Calculated properties

Calculations on Au$_{3}$Sb$_{2}$(010) in Pbam, no. 55 (4.2 Å film) with DFT (PBEsol) (remark: doubtful) yield a DOS near E$_{F}$ (about ±0.2 eV) of 0.318 states/eV per atom.